DFT results

formula & space group & system & theory & result \\
\hline
Mo3B2 & P4/mbm & Mo-site Ge (Ge_{Mo}) (6-fold site), x_Ge = 8.33% & r2SCAN-L & near-Fermi-level density of states (DOS, window half-width ≈ 0.4 eV) 0.508 states/eV per atom \\
Ti3Pd2Al2 & R-3m & neutral Al on the Ti site (Al_{Ti}) (next to 6 Al, 4 Pd and 4 Ti), supercell of 28 atoms & DFT-HSE06 & near-Fermi-level density of states (DOS, window half-width ≈ 0.4 eV) 0.328 states/eV per atom; spin polarization ratio near the Fermi energy 16.56 %; total spin moment per cell 13.42 Bohr magnetons; maximum local spin moment 1.299 Bohr magnetons \\